SevenNet-0 (machine-learned potential) gives SrPbO₂ [P4mm] (remark: doubtful: it includes the strain energy of another functional's geometry) a mixing energy relative to PbO and SrO in the P4/nmm structure of 0.196 meV per atom.